First-principles data

| compound | space group | case | functional | remark | surface energy per unit area [J/m^2] |
|---|---|---|---|---|---|
| Ge3 La1 Pt1 (100) | P2/m, monoclinic | slab thickness = 17.0 Å | rev-vdW-DF2 | doubtful: it includes the strain energy of another functional's geometry | 1.14 |
| Bi1 C2 Y4 Zn1 (11-20) | P-6m2, hexagonal | slab thickness = 9.1 Å | DFT (PBEsol) | - | 1.06 |